RuPd4PtSi3 (space group Amm2) was studied in r²SCAN (remark: without LO-TO splitting), where its ω_max(Γ) equals 396 1/cm.